Simulation summary

## rutile TiO2 with 1 Mg for Ti and 1 W for Ti in 8 formula units, lowest arrangement found, stress-free, space group P1, the ideal rutile cell's axes a ≤ b
PBEsol on r²SCAN+rVV10 geometries results
remark: this method missed its lab check
electronic dielectric constant along a: 6.59
relative permittivity at optical frequencies for E ∥ b: 6.60
optical permittivity ε_∞ along c: 7.18

## bilayer α-In₂Se₃ (tetrahedral sides facing each other) sliding from AcBbA BcCaB to AcBbA CaAbC stacking, strain: +4% biaxial, stacking order: bottom → top, anions: uppercase
r²SCAN+rVV10 results
remark: this method missed its lab check
shear soliton width (Frenkel-Kontorova model): 2.93 nm

## Cu(111) at a terrace loading of 1.1 F/nm², etch step *CuF + *F → CuF2(g) (the Cu is an adatom, and takes F from the terrace), 0.88 nm² supercell
transition-state theory on RPBE//r²SCAN+rVV10 results
remark: not checked against measurements; a higher saddle may lie on the way; the products lie above the transition state
decimal logarithm of the rate constant for surmounting the barrier (s⁻¹) at T = 25 °C: 9.3
decimal logarithm of the rate constant for surmounting the barrier (s⁻¹) at T = 250 °C: 10.9
decimal logarithm of the rate constant for surmounting the barrier (s⁻¹) at T = 600 °C: 11.7

## gas-phase dissociative ionization e⁻ + NbEtF4 → NbEtF3 + F⁺ + 2 e⁻
ωB97M-V//ωB97X-D3(BJ) results
remark: not checked against measurements
thermochemical threshold at 0 K: 22.75 eV